binary-encounter-Bethe (BEB) theory on Hartree-Fock orbitals with an ωB97M-V threshold gives gaseous GeMe2Et (name: ethyldimethylgermanium) (remark: this method missed its lab check) a peak total electron-impact ionization cross section of 15.3 Å².

DD-r2SCAN predicts that a B–Be defect pair (B(C)–Be(Si)) in 4H-SiC (in its lowest form at each charge) (remark: the pair may not be bound; not checked against measurements) has a transition level above valence band (-2/-3) of 3.28 eV, a pressure coefficient of the transition level's height above the valence band (-2/-3) of 5 meV/GPa and a pressure coefficient of the transition level's depth below the conduction band (-2/-3) of -2 meV/GPa.

harmonic transition-state theory on RPBE//rev-vdW-DF2 gives the reaction CH₃OH* → CH₃* + OH* on Mo(321) precovered with 1.2 PhEt per nm² (1.67 nm² cell, PhEt: ethylbenzene) a log10 of the forward rate constant in s⁻¹ (200 °C) of 4.3, a log10 of the forward rate constant in s⁻¹ (300 °C) of 5.7, a log10 of the forward rate constant in s⁻¹ (400 °C) of 6.8 and a log10 of the backward rate constant in s⁻¹ (300 °C, per site at unit coverages) of -16.6.

DFT (r2SCAN) predicts that an In atom (bonded to 5 O; 2.93 Å from the defect) at an O vacancy with one H 4.3 Å away (charge +1; as H on metal; the missing O was bonded to 1 In and 2 Ga; the metals nearest to the vacant site are Ga at 1.9 Å, In at 2.0 Å, Ga at 2.3 Å, In at 2.9 Å and Ga at 3.5 Å) in amorphous In-Ga-O with In:Ga = 1:2 (remark: such values missed their lab check, which had only other elements; a learned potential made the glass) has a quadrupole coupling C_Q of ¹¹⁵In of 269 MHz and a field-gradient asymmetry η of 0.75.